Computed values

Hf0.5Zr0.5O2 (polar orthorhombic Pca2₁) doped with Er on 6.25% of the cation sublattice and charge-balanced by vacancies on 1.56% of O sites, (111) film at 0% biaxial strain, one quasi-random Hf15Zr15Er2O63 cell, single domain, axis 1 the long one and 3 along the polarization as counted from fluorite | r2SCAN+rVV10 | clamped-ion piezoelectric stress constant e33: 0.60 C/m2 | e33, ionic part: -1.94 C/m2 | C33 (clamped-ion): 430 GPa
hydrogen-terminated 4H-SiC(0001) with one Si-H bond per top-layer Si atom, etch step (*C)3SiH + HF(g) + HF(g) → (*C)3SiF + HF(g) + H2(g) (HF replacing H, with a second HF as the proton's relay), 0.98 nm² cell | r2SCAN+rVV10 (remark: this method missed its lab check on barriers; on the hexagonally stacked one of this polytype's two terraces) | reaction barrier measured from the adsorbed initial state: 1.49 eV | barrier height relative to the separated reactants: 1.00 eV | reverse barrier height measured from the adsorbed product state: 2.67 eV
sinoite (Si2N2O), vacant nitrogen site complexed with a vacant silicon site, charge 0, spin 1/2, about C1 symmetry, nucleus: Si with 2 O at 1.64 to 1.66 Å and 2 N at 1.76 to 1.80 Å, part of the defect, 3.3 Å from the atom with the most spin | HSE06 (remark: the isotropic part lacks core polarization) | smallest-magnitude principal value of the ²⁹Si hyperfine tensor: -0.50 MHz | ²⁹Si principal hyperfine coupling constant (intermediate in magnitude): 0.53 MHz | ²⁹Si HF tensor principal value Aii (largest in magnitude): 0.64 MHz
hydroxylated ZrO2(-111) in the monoclinic phase, with 4.5 bridging OH/nm², reaction O-H* + Hf(NEtMe)4 → O-Hf(NEtMe)3* + HNEtMe (Hf(NEtMe)4 = tetrakis(ethylmethylamido)hafnium), 1.33 nm² cell, gas at 10 Pa | transition-state theory on r2SCAN+rVV10 (remark: this method missed its lab check on sticking probabilities; includes a rearrangement of the surface; with estimated vibrations) | log10(ν / s⁻¹) of the reaction out of the adsorbed state at 250 °C: 14.4 | log10(k/s⁻¹) from the adsorbed state at 250 °C: 11.1
F-atom loss on electron ionization of gaseous (CF3)2CHOH (products: CF3CH(CF2)OH⁺ + F + 2 e⁻), parent molecule: hexafluoroisopropanol | r2SCAN-D4//ωB97X-D3(BJ) | reaction threshold energy from thermochemistry at 0 K: 13.52 eV
F on O's site in amorphous In-Ga oxide (In:Ga = 1:1), at an O site originally bonded to Ga at 1.98 Å, Ga at 2.04 Å, In at 2.16 Å, In at 2.54 Å, Fermi level at the conduction band minimum, against ½F2 and ½O2 | HSE06 (relaxed in HSE06) (remark: a learned potential made the glass; not checked against measurements; one site in one model) | E^f (q = +1): -0.72 eV | E^f (q = -1): 0.75 eV
4H-SiC (P63mc) with a substitutional In concentration of 1.3×10²¹/cm³ (2.78% of C lattice sites), periodic array of neutral dopants, site beside 4 Si (hexagonal), at the undoped r2SCAN lattice, site symmetry 3m, no spin-orbit coupling | LAK on r2SCAN geometries (remark: not checked against measurements; another form is close in energy, and other methods may prefer it) | change in VBM energy due to doping, with the host atom cores as reference: -0.178 eV | retained spectral weight at the valence band maximum (VBM): 80 % | VBM weight on In: 0.7 % | minority-minus-majority spin splitting of the valence band maximum (VBM): 0.014 eV | energy shift of the bottom of the conduction band on doping, with the cores of the host atoms lined up: -0.045 eV | Bloch spectral weight of the CB edge: 86 %
aqueous [In(CH3S)(H2O)5]²⁺ ion, distorted octahedral, singlet, ligand bound by 1 thiol S; ligand, in any protonation state: methanethiolate | B3LYP-D4/C-PCM with no outer waters | bond length from In to the ligand's thiol S: 2.429 Å | min. In–water bond length: 2.249 Å | longest In–water bond distance: 2.284 Å